crystal, space group, system, theory, remark, result
MoVTe4, P-6m2, "+1.5% biaxial strain in the (0001) plane, other dimensions held", DFT-PBEsol, -, net spin moment 0.14 μB/atom
Mn2SeSO8, Amm2, ε_biax = +1% in the (001) plane, DFT-r2SCAN, -, maximum distance from Se to its first-shell neighbors 1.675 Å; strain component in the direction normal to (001) -0.879 %
CsCl-type ZnAg, -, -, WC, -, bulk modulus 114 GPa
GeBi2Sb2S7, P3m1, -, PET-OMat-S (machine-learned potential), doubtful: it includes the strain energy of another functional's geometry, formation enthalpy -0.25 eV per atom